DFT results

ScHfNO2 [I212121] | HSE06 | a-axis length 5.359 angstrom | unit-cell edge length b 5.670 angstrom | cell length c 7.989 angstrom | mass per unit volume 7.372 g/cm³ | mean distance to the closest neighbouring atom 2.064 angstrom